Relaxed structures from a DFT study of the etch step (*Ge)2(*GeI)GeI → the surface without it + GeI2(g) (GeI2 leaving, with its neighbour's I; once the site has reacted with 1 I2) on bare Ge(100), with buckled dimers (p(2×2))

They can include metastable forms and reference structures, such as a clean host or a free molecule. Learned potentials proposed many of the starting structures, and made any amorphous part.

A slab (Ge56H16I2), relaxed in r2SCAN+rVV10 with the first 32 atoms held:
74
Lattice="11.3135 0 0 0 11.3135 0 0 0 25" pbc="T T F"
H 3.683 0.842 6.007
H 9.322 0.855 6
H 4.815 1.974 6.007
H 10.459 1.992 6
H 0.855 3.665 6
H 6.498 3.683 6.007
H 1.992 4.802 6
H 7.63 4.815 6.007
H 3.665 6.511 6
H 9.34 6.498 6.007
H 4.802 7.649 6
H 10.472 7.63 6.007
H 0.842 9.34 6.007
H 6.511 9.322 6
H 1.974 10.472 6.007
H 7.649 10.459 6
Ge 2.828 0 6.938
Ge 8.485 0 6.938
Ge 0 2.828 6.938
Ge 5.657 2.828 6.938
Ge 2.828 5.657 6.938
Ge 8.485 5.657 6.938
Ge 0 8.485 6.938
Ge 5.657 8.485 6.938
Ge 1.414 1.414 8.352
Ge 7.071 1.414 8.352
Ge 4.243 4.243 8.352
Ge 9.899 4.243 8.352
Ge 1.414 7.071 8.352
Ge 7.071 7.071 8.352
Ge 4.243 9.899 8.352
Ge 9.899 9.899 8.352
Ge 11.31 0.012 9.763
Ge 8.514 2.8 9.765
Ge 2.802 2.864 9.758
Ge 0.016 5.639 9.756
Ge 5.624 5.686 9.754
Ge 2.863 8.451 9.771
Ge 8.452 8.504 9.759
Ge 5.676 11.296 9.754
Ge 4.239 1.42 11.084
Ge 7.071 4.258 11.071
Ge 9.906 7.081 11.092
Ge 1.43 9.889 11.107
Ge 9.911 1.4 11.25
Ge 1.416 4.264 11.246
Ge 7.049 9.894 11.24
Ge 4.245 7.056 11.282
Ge 2.835 0.02 12.5
Ge 5.612 2.898 12.457
Ge 8.435 5.694 12.468
Ge 0.014 8.48 12.484
Ge 0.035 2.805 12.684
Ge 2.794 5.667 12.744
Ge 5.671 8.482 12.73
Ge 8.528 11.247 12.677
Ge 6.986 1.375 13.968
Ge 9.935 4.362 13.971
Ge 1.554 1.445 14.096
Ge 4.169 4.089 14.063
Ge 7.259 7.139 14.077
Ge 1.37 7.21 14.059
Ge 9.85 9.696 14.087
Ge 4.07 9.819 14.08
Ge 7.841 3.48 14.774
Ge 0.681 10.594 14.828
Ge 4.811 0.688 14.868
Ge 6.081 5.233 15.113
Ge 10.715 6.318 15.259
Ge 3.211 2.455 15.73
Ge 2.347 8.891 15.657
Ge 8.876 8.07 15.786
I 0.296 5.268 17.435
I 5.955 5.349 17.666

A slab (Ge56H16I2), relaxed in r2SCAN+rVV10 with the first 32 atoms held:
74
Lattice="11.3135 0 0 0 11.3135 0 0 0 25" pbc="T T F"
H 3.683 0.842 6.007
H 9.322 0.855 6
H 4.815 1.974 6.007
H 10.459 1.992 6
H 0.855 3.665 6
H 6.498 3.683 6.007
H 1.992 4.802 6
H 7.63 4.815 6.007
H 3.665 6.511 6
H 9.34 6.498 6.007
H 4.802 7.649 6
H 10.472 7.63 6.007
H 0.842 9.34 6.007
H 6.511 9.322 6
H 1.974 10.472 6.007
H 7.649 10.459 6
Ge 2.828 0 6.938
Ge 8.485 0 6.938
Ge 0 2.828 6.938
Ge 5.657 2.828 6.938
Ge 2.828 5.657 6.938
Ge 8.485 5.657 6.938
Ge 0 8.485 6.938
Ge 5.657 8.485 6.938
Ge 1.414 1.414 8.352
Ge 7.071 1.414 8.352
Ge 4.243 4.243 8.352
Ge 9.899 4.243 8.352
Ge 1.414 7.071 8.352
Ge 7.071 7.071 8.352
Ge 4.243 9.899 8.352
Ge 9.899 9.899 8.352
Ge 11.304 0.013 9.756
Ge 8.523 2.791 9.757
Ge 2.785 2.872 9.765
Ge 0.017 5.64 9.759
Ge 5.643 5.666 9.757
Ge 2.866 8.447 9.757
Ge 8.449 8.521 9.758
Ge 5.66 11.311 9.766
Ge 4.216 1.44 11.102
Ge 7.083 4.224 11.079
Ge 9.888 7.083 11.075
Ge 1.433 9.887 11.079
Ge 9.926 1.405 11.253
Ge 1.398 4.259 11.276
Ge 4.251 7.046 11.253
Ge 7.055 9.915 11.253
Ge 8.511 5.625 12.441
Ge 0.033 8.461 12.443
Ge 5.665 2.83 12.489
Ge 2.826 11.305 12.488
Ge 8.473 0.021 12.697
Ge 11.305 2.828 12.735
Ge 2.829 5.666 12.735
Ge 5.636 8.498 12.698
Ge 9.733 4.228 14.044
Ge 7.133 7.005 13.98
Ge 1.43 7.237 14.045
Ge 9.964 9.837 13.981
Ge 1.569 1.456 14.081
Ge 7.111 1.563 14.082
Ge 4.198 4.085 14.081
Ge 4.093 9.862 14.082
Ge 4.968 0.691 14.858
Ge 6.359 4.873 14.88
Ge 0.78 10.611 14.881
Ge 10.861 6.11 15.164
Ge 9.067 7.902 15.205
Ge 3.27 2.385 15.696
Ge 8.103 3.239 15.702
Ge 2.416 8.871 15.702
I 8.335 8.637 17.533
I 0.154 5.503 17.562

A slab (Ge56H16I2), relaxed in r2SCAN+rVV10 with the first 32 atoms held:
74
Lattice="11.3135 0 0 0 11.3135 0 0 0 25" pbc="T T F"
H 3.683 0.842 6.007
H 9.322 0.855 6
H 4.815 1.974 6.007
H 10.459 1.992 6
H 0.855 3.665 6
H 6.498 3.683 6.007
H 1.992 4.802 6
H 7.63 4.815 6.007
H 3.665 6.511 6
H 9.34 6.498 6.007
H 4.802 7.649 6
H 10.472 7.63 6.007
H 0.842 9.34 6.007
H 6.511 9.322 6
H 1.974 10.472 6.007
H 7.649 10.459 6
Ge 2.828 0 6.938
Ge 8.485 0 6.938
Ge 0 2.828 6.938
Ge 5.657 2.828 6.938
Ge 2.828 5.657 6.938
Ge 8.485 5.657 6.938
Ge 0 8.485 6.938
Ge 5.657 8.485 6.938
Ge 1.414 1.414 8.352
Ge 7.071 1.414 8.352
Ge 4.243 4.243 8.352
Ge 9.899 4.243 8.352
Ge 1.414 7.071 8.352
Ge 7.071 7.071 8.352
Ge 4.243 9.899 8.352
Ge 9.899 9.899 8.352
Ge 11.305 0.013 9.758
Ge 8.515 2.789 9.755
Ge 2.788 2.87 9.762
Ge 0.011 5.656 9.76
Ge 5.646 5.66 9.763
Ge 2.873 8.441 9.753
Ge 8.447 8.527 9.767
Ge 5.673 11.297 9.758
Ge 4.24 1.437 11.074
Ge 7.097 4.225 11.096
Ge 9.886 7.091 11.095
Ge 1.433 9.872 11.073
Ge 9.907 1.399 11.241
Ge 1.393 4.266 11.258
Ge 4.259 7.054 11.252
Ge 7.048 9.916 11.27
Ge 2.841 11.312 12.44
Ge 5.629 2.84 12.483
Ge 8.478 5.679 12.472
Ge 0.011 8.498 12.491
Ge 8.485 0.014 12.715
Ge 11.252 2.874 12.692
Ge 2.803 5.686 12.714
Ge 5.67 8.454 12.72
Ge 1.411 1.354 13.958
Ge 4.325 4.25 14.018
Ge 7.209 7.042 14.037
Ge 4.069 9.816 14.029
Ge 7.159 1.628 14.059
Ge 9.705 4.229 14.086
Ge 1.432 7.225 14.094
Ge 9.818 9.737 14.072
Ge 5.118 0.551 14.781
Ge 10.582 6.373 14.838
Ge 0.652 10.54 14.879
Ge 3.351 2.286 15.131
Ge 6.264 5.12 15.249
Ge 8.863 8.033 15.657
Ge 2.414 8.906 15.717
Ge 8.037 3.292 15.763
I 5.359 6.139 17.435
I 2.969 2.387 17.651

A slab (Ge56H16I2), relaxed in r2SCAN+rVV10 with the first 32 atoms held:
74
Lattice="11.3135 0 0 0 11.3135 0 0 0 27.5" pbc="T T F"
H 3.683 0.842 6.007
H 9.322 0.855 6
H 4.815 1.974 6.007
H 10.459 1.992 6
H 0.855 3.665 6
H 6.498 3.683 6.007
H 1.992 4.802 6
H 7.63 4.815 6.007
H 3.665 6.511 6
H 9.34 6.498 6.007
H 4.802 7.649 6
H 10.472 7.63 6.007
H 0.842 9.34 6.007
H 6.511 9.322 6
H 1.974 10.472 6.007
H 7.649 10.459 6
Ge 2.828 0 6.938
Ge 8.485 0 6.938
Ge 0 2.828 6.938
Ge 5.657 2.828 6.938
Ge 2.828 5.657 6.938
Ge 8.485 5.657 6.938
Ge 0 8.485 6.938
Ge 5.657 8.485 6.938
Ge 1.414 1.414 8.352
Ge 7.071 1.414 8.352
Ge 4.243 4.243 8.352
Ge 9.899 4.243 8.352
Ge 1.414 7.071 8.352
Ge 7.071 7.071 8.352
Ge 4.243 9.899 8.352
Ge 9.899 9.899 8.352
Ge 11.304 0.013 9.756
Ge 8.524 2.79 9.756
Ge 2.784 2.873 9.765
Ge 0.017 5.64 9.759
Ge 5.644 5.666 9.756
Ge 2.867 8.446 9.757
Ge 8.449 8.521 9.758
Ge 5.66 11.31 9.767
Ge 4.216 1.441 11.102
Ge 7.085 4.224 11.077
Ge 9.887 7.082 11.075
Ge 1.433 9.885 11.077
Ge 9.925 1.405 11.253
Ge 1.397 4.259 11.276
Ge 4.252 7.045 11.253
Ge 7.055 9.915 11.254
Ge 8.512 5.622 12.442
Ge 0.034 8.458 12.442
Ge 5.668 2.83 12.488
Ge 2.827 11.302 12.488
Ge 8.476 0.019 12.698
Ge 11.305 2.827 12.735
Ge 2.83 5.665 12.735
Ge 5.638 8.494 12.698
Ge 9.734 4.226 14.046
Ge 7.135 7.004 13.979
Ge 1.431 7.236 14.046
Ge 9.965 9.834 13.979
Ge 1.571 1.457 14.079
Ge 7.112 1.563 14.081
Ge 4.2 4.086 14.08
Ge 4.095 9.858 14.081
Ge 4.971 0.686 14.854
Ge 6.357 4.876 14.884
Ge 0.78 10.612 14.881
Ge 10.861 6.11 15.166
Ge 9.068 7.902 15.206
Ge 3.275 2.381 15.691
Ge 8.102 3.24 15.704
Ge 2.417 8.869 15.703
I 8.33 8.64 17.53
I 0.157 5.499 17.563

A slab (Ge55H16), relaxed in r2SCAN+rVV10 with the first 32 atoms held:
71
Lattice="11.3135 0 0 0 11.3135 0 0 0 27.5" pbc="T T F"
H 3.683 0.842 6.007
H 9.322 0.855 6
H 4.815 1.974 6.007
H 10.459 1.992 6
H 0.855 3.665 6
H 6.498 3.683 6.007
H 1.992 4.802 6
H 7.63 4.815 6.007
H 3.665 6.511 6
H 9.34 6.498 6.007
H 4.802 7.648 6
H 10.472 7.63 6.007
H 0.842 9.34 6.007
H 6.511 9.322 6
H 1.974 10.472 6.007
H 7.648 10.459 6
Ge 2.828 0 6.938
Ge 8.485 0 6.938
Ge 0 2.828 6.938
Ge 5.657 2.828 6.938
Ge 2.828 5.657 6.938
Ge 8.485 5.657 6.938
Ge 0 8.485 6.938
Ge 5.657 8.485 6.938
Ge 1.414 1.414 8.352
Ge 7.071 1.414 8.352
Ge 4.243 4.243 8.352
Ge 9.899 4.243 8.352
Ge 1.414 7.071 8.352
Ge 7.071 7.071 8.352
Ge 4.243 9.899 8.352
Ge 9.899 9.899 8.352
Ge 5.647 0.01 9.746
Ge 11.3 -0.001 9.766
Ge 8.528 2.791 9.772
Ge 2.778 2.879 9.756
Ge 0.004 5.653 9.757
Ge 5.657 5.67 9.767
Ge 2.866 8.442 9.772
Ge 8.43 8.54 9.755
Ge 4.211 1.446 11.082
Ge 7.118 4.248 11.108
Ge 9.869 7.101 11.064
Ge 1.409 9.852 11.108
Ge 7.024 9.946 11.224
Ge 9.922 1.382 11.265
Ge 1.394 4.262 11.251
Ge 4.276 7.047 11.267
Ge 2.8 0.003 12.454
Ge 5.654 2.858 12.455
Ge 8.516 5.703 12.527
Ge 11.267 8.456 12.527
Ge 11.309 2.828 12.712
Ge 2.827 5.661 12.713
Ge 5.678 8.508 12.706
Ge 8.462 11.294 12.704
Ge 1.522 1.405 14.034
Ge 7.098 1.573 14.026
Ge 4.248 4.132 14.036
Ge 4.082 9.871 14.026
Ge 9.895 4.311 14.088
Ge 1.343 7.077 14.088
Ge 7.409 7.334 14.098
Ge 9.632 9.562 14.097
Ge 4.931 0.724 14.801
Ge 6.485 5.09 14.784
Ge 0.563 10.483 14.782
Ge 10.614 6.355 15.275
Ge 8.073 3.329 15.538
Ge 2.325 8.897 15.541
Ge 3.26 2.393 15.633

A slab (Ge55H16), relaxed in r2SCAN+rVV10 with the first 32 atoms held:
71
Lattice="11.3135 0 0 0 11.3135 0 0 0 27.5" pbc="T T F"
H 3.683 0.842 6.007
H 9.322 0.855 6
H 4.815 1.974 6.007
H 10.459 1.992 6
H 0.855 3.665 6
H 6.498 3.683 6.007
H 1.992 4.802 6
H 7.63 4.815 6.007
H 3.665 6.511 6
H 9.34 6.498 6.007
H 4.802 7.649 6
H 10.472 7.63 6.007
H 0.842 9.34 6.007
H 6.511 9.322 6
H 1.974 10.472 6.007
H 7.649 10.459 6
Ge 2.828 0 6.938
Ge 8.485 0 6.938
Ge 0 2.828 6.938
Ge 5.657 2.828 6.938
Ge 2.828 5.657 6.938
Ge 8.485 5.657 6.938
Ge 0 8.485 6.938
Ge 5.657 8.485 6.938
Ge 1.414 1.414 8.352
Ge 7.071 1.414 8.352
Ge 4.243 4.243 8.352
Ge 9.899 4.243 8.352
Ge 1.414 7.071 8.352
Ge 7.071 7.071 8.352
Ge 4.243 9.899 8.352
Ge 9.899 9.899 8.352
Ge 8.432 8.538 9.747
Ge 11.304 0.016 9.767
Ge 8.529 2.788 9.762
Ge 2.798 2.859 9.757
Ge 0.017 5.639 9.761
Ge 5.643 5.665 9.767
Ge 2.869 8.441 9.762
Ge 5.662 11.308 9.763
Ge 9.867 7.101 11.046
Ge 4.227 1.43 11.104
Ge 7.101 4.23 11.082
Ge 1.427 9.87 11.08
Ge 9.923 1.411 11.279
Ge 1.415 4.24 11.256
Ge 4.248 7.048 11.277
Ge 7.045 9.926 11.261
Ge 0.01 8.431 12.449
Ge 5.683 2.824 12.483
Ge 8.542 5.643 12.452
Ge 2.832 11.288 12.483
Ge 8.487 -0.001 12.724
Ge 2.798 5.648 12.748
Ge 5.658 8.484 12.723
Ge 0.005 2.864 12.752
Ge 1.561 1.427 14.067
Ge 7.158 1.6 14.085
Ge 4.231 4.094 14.069
Ge 9.887 4.426 14.082
Ge 1.25 7.097 14.069
Ge 7.238 7.089 14.051
Ge 9.88 9.73 14.051
Ge 4.057 9.813 14.083
Ge 4.969 0.689 14.848
Ge 6.399 4.95 14.843
Ge 0.707 10.571 14.841
Ge 9.392 7.574 15.303
Ge 3.29 2.365 15.658
Ge 8.156 3.363 15.715
Ge 2.297 8.818 15.716

A slab (Ge55H16), relaxed in r2SCAN+rVV10 with the first 32 atoms held:
71
Lattice="11.3135 0 0 0 11.3135 0 0 0 27.5" pbc="T T F"
H 3.683 0.842 6.007
H 9.322 0.855 6
H 4.815 1.974 6.007
H 10.459 1.992 6
H 0.855 3.665 6
H 6.498 3.683 6.007
H 1.992 4.802 6
H 7.63 4.815 6.007
H 3.665 6.511 6
H 9.34 6.498 6.007
H 4.802 7.649 6
H 10.472 7.63 6.007
H 0.842 9.34 6.007
H 6.511 9.322 6
H 1.974 10.472 6.007
H 7.649 10.459 6
Ge 2.828 0 6.938
Ge 8.485 0 6.938
Ge 0 2.828 6.938
Ge 5.657 2.828 6.938
Ge 2.828 5.657 6.938
Ge 8.485 5.657 6.938
Ge 0 8.485 6.938
Ge 5.657 8.485 6.938
Ge 1.414 1.414 8.352
Ge 7.071 1.414 8.352
Ge 4.243 4.243 8.352
Ge 9.899 4.243 8.352
Ge 1.414 7.071 8.352
Ge 7.071 7.071 8.352
Ge 4.243 9.899 8.352
Ge 9.899 9.899 8.352
Ge 11.302 0.015 9.759
Ge 8.528 2.792 9.763
Ge 2.79 2.866 9.765
Ge 0.018 5.639 9.762
Ge 5.642 5.668 9.759
Ge 2.865 8.442 9.763
Ge 8.441 8.529 9.755
Ge 5.664 11.306 9.764
Ge 4.225 1.432 11.1
Ge 7.095 4.237 11.079
Ge 9.878 7.092 11.064
Ge 1.419 9.875 11.079
Ge 9.924 1.405 11.265
Ge 1.405 4.252 11.272
Ge 4.252 7.047 11.265
Ge 7.051 9.92 11.258
Ge 5.682 2.826 12.477
Ge 8.535 5.643 12.467
Ge 0.014 8.435 12.467
Ge 2.83 11.288 12.477
Ge 11.306 2.848 12.749
Ge 2.81 5.664 12.749
Ge 5.658 8.479 12.713
Ge 8.492 11.312 12.713
Ge 1.561 1.427 14.06
Ge 7.144 1.579 14.07
Ge 4.23 4.096 14.06
Ge 9.787 4.309 14.076
Ge 7.22 7.091 14.062
Ge 1.349 7.184 14.075
Ge 4.079 9.827 14.07
Ge 9.88 9.751 14.062
Ge 4.968 0.689 14.822
Ge 6.392 4.94 14.842
Ge 0.717 10.579 14.843
Ge 9.388 7.583 15.251
Ge 3.291 2.367 15.649
Ge 8.107 3.312 15.709
Ge 2.345 8.864 15.709

A molecule (GeI2), relaxed in r2SCAN+rVV10:
3
GeI2
Ge -0.018 0.107 -1.059
I -1.377 1.373 0.698
I 1.395 -1.481 0.362

A slab (Ge55H16, net moment 1 μB), relaxed in r2SCAN+rVV10 with the first 32 atoms held:
71
Lattice="11.3135 0 0 0 11.3135 0 0 0 27.5" pbc="T T F"
H 3.683 0.842 6.007
H 9.322 0.855 6
H 4.815 1.974 6.007
H 10.459 1.992 6
H 0.855 3.665 6
H 6.498 3.683 6.007
H 1.992 4.802 6
H 7.63 4.815 6.007
H 3.665 6.511 6
H 9.34 6.498 6.007
H 4.802 7.649 6
H 10.472 7.63 6.007
H 0.842 9.34 6.007
H 6.511 9.322 6
H 1.974 10.472 6.007
H 7.649 10.459 6
Ge 2.828 0 6.938
Ge 8.485 0 6.938
Ge 0 2.828 6.938
Ge 5.657 2.828 6.938
Ge 2.828 5.657 6.938
Ge 8.485 5.657 6.938
Ge 0 8.485 6.938
Ge 5.657 8.485 6.938
Ge 1.414 1.414 8.352
Ge 7.071 1.414 8.352
Ge 4.243 4.243 8.352
Ge 9.899 4.243 8.352
Ge 1.414 7.071 8.352
Ge 7.071 7.071 8.352
Ge 4.243 9.899 8.352
Ge 9.899 9.899 8.352
Ge 5.659 11.312 9.749
Ge 8.525 2.796 9.766
Ge 2.789 2.87 9.75
Ge 0.002 5.649 9.767
Ge 5.663 5.66 9.772
Ge 2.864 8.446 9.773
Ge 8.431 8.531 9.759
Ge 0.006 11.3 9.773
Ge 4.214 1.431 11.072
Ge 7.129 4.251 11.124
Ge 9.87 7.106 11.085
Ge 1.408 9.836 11.137
Ge 9.915 1.381 11.235
Ge 1.409 4.259 11.244
Ge 7.035 9.933 11.239
Ge 4.284 7.063 11.252
Ge 5.647 2.849 12.449
Ge 2.822 0.002 12.476
Ge 8.502 5.699 12.582
Ge 11.27 8.435 12.568
Ge 0.022 2.79 12.68
Ge 2.843 5.663 12.704
Ge 5.695 8.482 12.727
Ge 8.53 11.257 12.702
Ge 7.061 1.477 13.979
Ge 4.219 4.1 14.035
Ge 4.091 9.849 14.038
Ge 1.544 1.413 14.056
Ge 9.989 4.368 14.056
Ge 1.361 7.127 14.094
Ge 7.412 7.355 14.158
Ge 9.714 9.611 14.158
Ge 6.369 5.186 14.691
Ge 0.633 10.508 14.767
Ge 4.908 0.692 14.865
Ge 8.016 3.397 15.197
Ge 0.6 5.165 15.379
Ge 2.372 8.891 15.612
Ge 3.229 2.43 15.696
